| Crystal | Symmetry | Theory | Remark | Formation energy [eV/atom] |
|---|---|---|---|---|
| Ba3BeN2S | P4/mmm | DFT (PBEsol) | - | -1.01 |
| Sc2AgRbS4 | P-6m2 | DFT (PBEsol) | - | -1.49 |
| NbTa2N3 | Cm | DFT (PBEsol) | - | -1.33 |
| Fe3Y2LaSi6 | C2/m | PET-OMat-S (machine-learned potential) | - | -0.64 |
| NaIF2 | P6_3/mmc | r2SCAN meta-GGA | - | -1.90 |
| Ta5Hg | P4/mmm | HSE06 hybrid DFT | - | 0.17 |
| Mo8Pd | I4/mmm | BLYP | doubtful: it includes the strain energy of another functional's geometry | 0.13 |
| AgHfSc2 | P4/mmm | r2SCAN meta-GGA | - | -0.12 |
| CsTaO3 | Cmmm | r2SCAN meta-GGA | - | -2.68 |
| Ga2HgSe2 | R-3m | DFT (PBEsol) | - | -0.39 |
| SnCa3Te4 | I-42m | PET-OMAD-S (machine-learned potential) | - | -0.98 |
| Ta2SiGe | Cmmm | DFT (PBEsol) | - | -0.22 |
| ZnHgCdTe3 | Cm | r2SCAN meta-GGA | - | -0.44 |
| AuPtLa2 | P4/mmm | TM | - | -0.78 |
| Cu4PtMg | F-43m | MS1 | - | -0.21 |
| TiBa2S2Te2 | I4/mmm | DFT-LDA | doubtful: it includes the strain energy of another functional's geometry | -1.70 |